Ti-Co-Ni compound Ti5Co6Ni (Immm), (001) face, film thickness 11.8 Å
functional: GGA-PBEsol
mean density of states in a window of roughly ±0.2 eV centred on EF: 0.885 states/eV per atom

Fe3PtNi2 (P4/mmm), (110) surface, 3.6 Å film
functional: GGA-PBEsol
mean density of states in a window of roughly ±0.2 eV centred on EF: 1.066 states/eV per atom
max. atomic spin moment ms: 2.961 Bohr magnetons

lithium silver ruthenium oxide LiAg3Ru2O6 (C2/m), (010) face, film thickness 4.4 Å
functional: r2SCAN+rVV10
max. atomic spin moment ms: 0.455 Bohr magnetons

BaRhO6I (P312), neutral H interstitial, periodic cell with 27 atoms
functional: r²SCAN
total spin magnetic moment of the cell: 1 Bohr magnetons
max. atomic spin moment ms: 0.143 Bohr magnetons

IrCoGeO6 (P-31m)
functional: PBEsol+DMFT
theoretical band gap: 0.00 eV

Au-Cu-Ni-Sn compound AuCu2NiSn2 (C2/m), (100) face, film thickness 19.5 Å
functional: r2SCAN+rVV10
work function: 4.63 eV

silver cadmium gallium selenide AgCd2GaSe4 (Cm), (010) face, film thickness 4.2 Å
functional: r2SCAN+D4
remark: doubtful: it includes the strain energy of another functional's geometry
surface energy γ: 0.33 J m⁻²

HgZnSeTe (P-4m2), Cd-on-Zn substitution (next to 4 Te), 1-in-8 replacement
functional: r²SCAN
substitutional energy: 0.11 eV

gold indium antimonide Au5In2Sb2 (P-3m1), (10-10) face, film thickness 14.2 Å
functional: r²SCAN
surface energy γ: 0.48 J m⁻²

Y2TeS (P63/mmc), neutral Te interstitial, 32-atom cell, from the pure elements
functional: r²SCAN
formation enthalpy: 3.69 eV

InSe, (001) film, about 9 Å thick
functional: HSE
remark: doubtful
work function: 4.21 eV

Ca-Zr-Ir compound CaZrIr2 (P4/mmm), neutral antisite Ca on the Zr sublattice, periodic cell with 32 atoms
functional: r2SCAN+SOC
mean density of states in a window of roughly ±0.4 eV centred on EF: 0.355 states/eV per atom

LuZnSn2 (P4/nmm), (100) surface, 4.3 Å film
functional: r²SCAN
surface energy γ: 0.75 J m⁻²

palladium platinum germanide PdPt3Ge2 (Pmc2_1), (110) face, film thickness 9.9 Å
functional: HSE
work function: 4.84 eV

barium indium tin hydride BaInSnH (P3m1)
functional: GGA-PBEsol
formation energy: -0.52 eV per atom

Ga4NP2As (Cm), Si-on-P substitution (site 2 of 4), 1-in-12 replacement
functional: r²SCAN
cell length a: 6.476 angstrom
b-axis lattice constant: 3.740 angstrom
c-axis lattice parameter: 24.64 angstrom
doped-site bond distance d_avg, averaged over the 4 nearest neighbours: 2.335 angstrom
relative variation of the volume per atom: 0.228 %

hafnium chromium nitride Hf2CrN3 (P-3m1), Co-on-Cr substitution, 1-in-8 replacement
functional: SCAN+rVV10
mean density of states in a window of roughly ±0.4 eV centred on EF: 0.236 states/eV per atom
near-EF spin polarization: -32.65 %
total spin magnetic moment of the cell: 17.2 Bohr magnetons
max. atomic spin moment ms: 2.405 Bohr magnetons

Zr-V-Al compound Zr2V3Al (R-3m), Mo-on-Zr substitution, 25% Mo doping
functional: r²SCAN
cell length a: 4.992 angstrom
c-axis lattice parameter: 13.46 angstrom
doped-site bond distance d_avg, averaged over the 16 nearest neighbours: 3.036 angstrom
relative variation of the volume per atom: -4.444 %

rock-salt TiC, Re-on-Ti substitution, 3.7% Re doping
functional: HSE
mean density of states in a window of roughly ±0.4 eV centred on EF: 0.148 states/eV per atom

1T-PtSe2, Te-on-Pt substitution, 1-in-9 replacement
functional: DFT-LDA
mean density of states in a window of roughly ±0.4 eV centred on EF: 0.257 states/eV per atom

ordered Hf0.875Ti0.125C (P4/mmm)
functional: r2SCAN+SOC
mean density of states in a window of roughly ±0.4 eV centred on EF: 0.125 states/eV per atom

B5PAs3Sb (R3m)
functional: HSE
theoretical band gap: 1.10 eV

lanthanum chromium selenide LaCr4Se8 (R-3m), vanadium-on-Cr substitution (site 2 of 2), 1-in-8 replacement
functional: HSE
total spin magnetic moment of the cell: 21.25 Bohr magnetons
max. atomic spin moment ms: 3.099 Bohr magnetons

La6GeTe5 (C2/m)
functional: HSE03
mean density of states in a window of roughly ±0.4 eV centred on EF: 0.458 states/eV per atom